With r2SCAN+rVV10, we obtain for the band of the O-H stretch of weakly hydrogen-bonded OH bonded to Si (the higher in wavenumber of 2 such; 2 modes per cell) at the reacting site before the step O-HfCl3* + glycol → O-HfCl2(OCH2CH2OH)* + HCl (earlier: HfCl4 binds at O-H and loses Cl as HCl) on α-cristobalite SiO$_{2}$(101) surface with 4.9 single silanol groups per nm² (cell covering 1.6 square nanometres) (remark: such values missed their lab check in r2SCAN+rVV10) a harmonic wavenumber of the band's lowest mode of 3776 cm-1 and a harmonic wavenumber of the band's highest mode of 3783 cm-1.